Computed values

[PBEsol] Ga2Ti8Sb3N4 in R3, rhombohedral: calculated VBM–CBM gap = 0.0 eV
[r2SCANh] Mg3AsN in Imma: calculated VBM–CBM gap = 2.5 eV
[HSE06] Ba3Rb2Si4Te4O24 in R-3, rhombohedral: calculated VBM–CBM gap = 5.2 eV
[DD-RSH-CAM with spin-orbit coupling] SnGaInZnAs2P2 in P-421m, tetragonal: calculated VBM–CBM gap = 1.2 eV
[PBEsol] fergusonite yttrium orthoniobate: calculated VBM–CBM gap = 3.6 eV; vs experiment: optical gap 4.1 eV (absorbance spectrum)
[HSE06] Rb2BaPt2C8N8 in P4/mmm, tetragonal: calculated VBM–CBM gap = 3.1 eV
[HSE06] SbIF2 in Pmn21, orthorhombic: calculated VBM–CBM gap = 2.8 eV
[HSE06] lithium zinc tin telluride (Li2ZnSnTe4) in I-4, tetragonal: calculated VBM–CBM gap = 1.8 eV